{"formula": "rutile-type iridium(IV) oxide", "case": "(100) slab, film 11.2 angstroms in thickness", "xc": "GGA-PBEsol", "mean distance to the nearest neighbour [Å]": 1.956, "distance between the film's outermost nuclei [Å]": 10.91, "shortest distance between two atoms [Å]": 1.944}
{"formula": "SnPdAg2", "sg": "P-6m2", "case": "(11-20) slab, film 6.0 angstroms in thickness", "xc": "r²SCAN", "mean distance to the nearest neighbour [Å]": 2.750, "distance between the film's outermost nuclei [Å]": 4.667, "shortest distance between two atoms [Å]": 2.664}